First-principles data

At the DD-PBE0 on HSE06 geometries level, a Ge atom occupying a Ga lattice site neighboring an O self-interstitial (Ge_Ga–O_i) in β-gallium oxide (charge 0, spin 1/2, on the Ga site with 4 O at a mean 1.84 Å, about C1 symmetry, nucleus: Ga with 6 O at 1.94 to 2.10 Å, 2.9 Å from the atom with the most spin) (remark: this charge is never the stable one; the isotropic part lacks core polarization) shows an A_iso(⁶⁹Ga) of -24.8 MHz and a ⁶⁹Ga anisotropic hyperfine parameter b (A∥ = a + 2b) of -0.53 MHz.
At the DD-PBE0 on HSE06 geometries level, an Ir atom occupying a Ga lattice site (IrGa) in wurtzite gallium nitride (charge -1, spin 3/2, about C3v symmetry, nucleus: Ga with 4 N at 1.95 Å, 5.25 Å from the atom with the most spin) (remark: the isotropic part lacks core polarization) shows an A_iso(⁶⁹Ga) of 7.25 MHz and a ⁶⁹Ga anisotropic hyperfine parameter b (A∥ = a + 2b) of 0.46 MHz.